Simulation summary

| Formula | Space group | Case | Method | Remark | Result |
|---|---|---|---|---|---|
| Lu2PSe | R-3m | - | r²SCAN+rVV10 | - | mass density 8.95 g/cm3; signed distance to the hull of all other phases (positive above) -17 meV/atom; atomisation energy per atom 5.79 eV/atom; Fermi-level density of states 0.29 per eV per atom |
| beta-TiCl3 | P63/mcm | - | r²SCAN+U+rVV10 | without scattering by spins | BTE-calculated LTC along the a axis at 300 K using r2SCAN+U 0.92 W m⁻¹ K⁻¹; lattice thermal conductivity along the b axis at 300 K (BTE, r2SCAN+U) 0.92 W m⁻¹ K⁻¹; phonon thermal conductivity in the c direction at 300 K from the BTE with r2SCAN+U force constants 14.72 W m⁻¹ K⁻¹; orientation-averaged κph at 300 K with all elements monoisotopic (Boltzmann transport, r2SCAN with a Hubbard U correction) 5.74 W m⁻¹ K⁻¹; largest principal value of the r2SCAN+U BTE lattice thermal conductivity tensor at 300 K 14.72 W m⁻¹ K⁻¹ |
| Sc2TeS2 | Immm | temperature: 300, bands: hse06, carriers: electrons, doping: 19 | AMSET without the carriers' screening of phonons (r²SCAN's bands fitted to HSE06's, with spin-orbit coupling) | - | AMSET-predicted Seebeck coefficient α at 300 K for 10¹⁹ cm⁻³ electron doping -237 μV/K; n-type PF_max at 300 K calculated with AMSET 5.4 μW/(cm K²); peak n-type thermoelectric power factor S²σ at 300 K along the most favorable axis, from AMSET 6.8 μW/(cm K²); ratio of the maximum n-type power factor along the best axis to the worst-axis power factor at the same carrier concentration (AMSET, 300 K) 2.0; maximum n-type thermoelectric figure of merit at 300 K for an assumed κL 0.14 |
| Ni3Ge | Pmmn | spin-orbit: if heavy | r2SCAN | - | minimum over directions of the phonon-limited resistivity ρ at 300 K (r2SCAN, with SOC correction if any) 7.93 μΩ·cm; r2SCAN electrical resistivity anisotropy ratio (max/min, including any SOC correction) 1.42; phonon contribution to the resistivity at 77 K from Ziman's formula with the r2SCAN functional and any spin-orbit coupling (SOC) correction 1.29 μΩ·cm; temperature coefficient of the phonon-limited resistivity at 300 K (r2SCAN, with any spin-orbit correction) 0.369 % per K; Drude scattering time τ at 300 K 24.6 fs; plasma energy ħω_p (r2SCAN) 4.64 eV |
| ZnIrAs | C2/m | - | r2SCAN | - | magnetic moment 0.00 Bohr magnetons per atom |
| Bi2Hg5 | R-3m | - | r²SCAN+D4, from the Fermi surface | - | average plasma frequency 6.42 eV |
| TaTi6FeO16 | C2/m | - | r²SCAN+U, with PBEsol+U's ε∞ | - | frequency of the highest optical mode at the Γ point (LO–TO splitting included) 845 cm⁻¹; birefringence in the static limit 5.69 |
| Be13B6 | C2/m | - | r2SCAN | - | magnetic moment 0.00 Bohr magnetons per atom |
| Al3VO6 | R3 | - | r²SCAN+U | - | mass density 4.23 g/cm3; signed distance to the hull of all other phases (positive above) 31 meV/atom |
| Ta2CuO6 | P21/c | - | r2SCAN | - | mass density 8.41 g/cm3; signed distance to the hull of all other phases (positive above) 18 meV/atom; atomisation energy per atom 6.65 eV/atom |
| CoFe2S3 | Imm2 | gap: own, wavelength: 193, period: 100, width: 30, height: 150 | Meep, on r²SCAN | - | WGP extinction ratio at 193 nm 38.1 dB; wire-grid polarizer transmittance at 193 nm 29 % |
| NO2AlF4 | P21/c | - | r²SCAN+rVV10 | - | mass density 2.93 g/cm3; atomisation energy per atom 4.42 eV/atom |
| Ir3SbTe2 | P-3m1 | - | r²SCAN+D4 | - | ΔEf 0.23 eV/atom |
| Ge7Te8 | Fm-3m | - | r2SCAN | - | magnetic moment 0.00 Bohr magnetons per atom |
| PaCuC2 | P4/nmm | - | r2SCAN | - | ΔEf -0.19 eV/atom |
| PtPdSe2 | Pmmm | - | HSE06 | - | calculated energy band gap 0.08 eV |